Computed values

- Mg3Sn (P63/mmc): r²SCAN, from the optical spectrum plasma energy of the free electrons 6.17 eV
- PtPoI (P42/mmc): r²SCAN+rVV10, from the optical spectrum plasma energy of the free electrons 4.36 eV
- LiMgCdIn (F-43m): r²SCAN, from the optical spectrum plasma energy of the free electrons 5.69 eV
- K7Sr2P (P-3m1): r²SCAN, from the optical spectrum plasma energy of the free electrons 3.30 eV
- Ti2SnC MAX phase (P63/mmc): r²SCAN, from the optical spectrum plasma energy of the free electrons 4.63 eV
- PbSc2Zr2O6 (I4/mmm): r²SCAN, from the optical spectrum plasma energy of the free electrons 4.01 eV
- Mg2Cd (Pnma): r²SCAN, from the optical spectrum plasma energy of the free electrons 5.58 eV
- YMgCu4 (F-43m): r²SCAN, from the optical spectrum plasma energy of the free electrons 4.64 eV
- Li5Cu2Si2 (P-3m1): r²SCAN+rVV10, from the optical spectrum plasma energy of the free electrons 4.68 eV
- Na3VPt4 (I-43m), wavelength: 633, thickness: 10: PBE, from the optical spectrum plasma energy of the free electrons 2.59 eV
- tetragonal TiRh: r²SCAN, from the optical spectrum plasma energy of the free electrons 5.44 eV
- YMgAu2 (Fm-3m), wavelength: 633, thickness: 10: PBE, from the optical spectrum plasma energy of the free electrons 6.40 eV
- CaHgCd (P-6m2): r²SCAN, from the optical spectrum plasma energy of the free electrons 5.17 eV
- Li9Cu5Si5 (I-4): r²SCAN, from the optical spectrum plasma energy of the free electrons 6.19 eV
- Y3Cu2Si4 (P-62m): r²SCAN, from the optical spectrum plasma energy of the free electrons 3.38 eV
- LuMgPd (P-62m): r²SCAN, from the optical spectrum plasma energy of the free electrons 3.65 eV
- Na4BaTe2 (Pm), wavelength: 1550, thickness: 10: r²SCAN+rVV10, from the optical spectrum plasma energy of the free electrons 2.07 eV
- ScGa3Al2 (P-3m1): r²SCAN, from the optical spectrum plasma energy of the free electrons 4.26 eV
- Li2CuGe (Fm-3m): r²SCAN, from the optical spectrum plasma energy of the free electrons 7.60 eV
- Dy5S7 (C2/m): r²SCAN, from the optical spectrum plasma energy of the free electrons 2.21 eV
- o-ZrRuP: r²SCAN, from the optical spectrum plasma energy of the free electrons 2.93 eV
- LiMg2Ga3 (P-3m1): r²SCAN, from the optical spectrum plasma energy of the free electrons 7.80 eV
- LiInI (I4/mmm): r²SCAN+rVV10, from the optical spectrum plasma energy of the free electrons 4.50 eV
- LiMgAg (I4mm), wavelength: 350, thickness: 10: PBEsol, from the optical spectrum plasma energy of the free electrons 7.62 eV